DFT results

C2H9N4Te4P (Cc) was studied in rVV10, where its volume equals 16.6 Å³ per atom.

Within r2SCAN-L, Rh3Zn2As (P-3m1) is found to have a volume of 13.9 Å³ per atom.